First-principles data

Y₃PSe₂ (P3̄m1, #164), (112̄0) slab, 8.0 Å film | r²SCAN+D3(BJ) | surface energy 1.41 J m-2
Y2IrNi (P21/m), (010) surface, 6.1 Å film | HSE06 (remark: doubtful: it includes the strain energy of another functional's geometry) | surface energy 1.44 J m-2